Simulation summary

Compound, Symmetry, Theory, Result
trigonal Tl2IrNaH6, P-3m1, r2SCAN, nearest neighbours (Ir–H) 1.67 Å; nearest neighbours (Na–H) 2.39 Å; nearest neighbours (Tl–H) 2.74 Å
tetragonal CrCs2Cl5, P4/mmm, r2SCAN+U+rVV10, nearest neighbours (Cr–Cl) 2.35 Å; nearest neighbours (Cs–Cl) 3.54 Å
hexagonal Sn3Rh9Lu3Si2, P-62m, r2SCAN, nearest neighbours (Rh–Si) 2.38 Å; nearest neighbours (Rh–Sn) 2.69 Å; nearest neighbours (Lu–Rh) 2.85 Å
cubic GaHfCu2, Fm-3m, r2SCAN, nearest neighbours (Cu–Ga) 2.66 Å; nearest neighbours (Cu–Hf) 2.66 Å
rhombohedral PbMn3B4O12, R32, r2SCAN+U, nearest neighbours (B–O) 1.36 Å; nearest neighbours (Mn–O) 1.90 Å; nearest neighbours (Pb–O) 2.49 Å
hexagonal Pb3NiLu5, P63/mcm, r2SCAN, nearest neighbours (Lu–Ni) 2.67 Å; nearest neighbours (Lu–Pb) 3.11 Å
orthorhombic SnLa3O, Cmmm, r2SCAN+rVV10, nearest neighbours (La–O) 2.46 Å; nearest neighbours (La–Sn) 3.49 Å
trigonal Np2CdK3O9, P3m1, r2SCAN+U, nearest neighbours (Np–O) 1.96 Å; nearest neighbours (Cd–O) 2.26 Å; nearest neighbours (K–O) 2.94 Å
tetragonal Ni3MgSr2As4, P-4m2, r2SCAN, nearest neighbours (Ni–As) 2.40 Å; nearest neighbours (Mg–As) 2.60 Å; nearest neighbours (Sr–As) 3.21 Å
monoclinic LaCsSiSe4, P21, r2SCAN+rVV10, nearest neighbours (Si–Se) 2.24 Å; nearest neighbours (La–Se) 3.04 Å; nearest neighbours (Cs–Se) 3.57 Å
Ca6Co3FeO12, C2, r2SCAN+U, nearest neighbours (Co–O) 1.90 Å; nearest neighbours (Fe–O) 2.05 Å; nearest neighbours (Ca–O) 2.32 Å
orthorhombic MnScSi2, Pbam, r2SCAN, nearest neighbours (Mn–Si) 2.37 Å; nearest neighbours (Si–Si) 2.38 Å; nearest neighbours (Sc–Si) 2.73 Å
triclinic C9H13N3O4, P-1, r2SCAN+rVV10, nearest neighbours (H–N) 1.03 Å; nearest neighbours (H–O) 1.03 Å; nearest neighbours (C–H) 1.08 Å; nearest neighbours (C–O) 1.22 Å; nearest neighbours (C–N) 1.32 Å
trigonal PbSrBaCl6, P-31c, r2SCAN+rVV10, nearest neighbours (Pb–Cl) 2.88 Å; nearest neighbours (Sr–Cl) 2.88 Å; nearest neighbours (Ba–Cl) 3.07 Å
monoclinic UAg2S3, C2/m, r2SCAN, nearest neighbours (Ag–S) 2.39 Å; nearest neighbours (U–S) 2.65 Å
tetragonal Mn3Nb5, P4/mmm, r2SCAN, nearest neighbours (Nb–Mn) 2.65 Å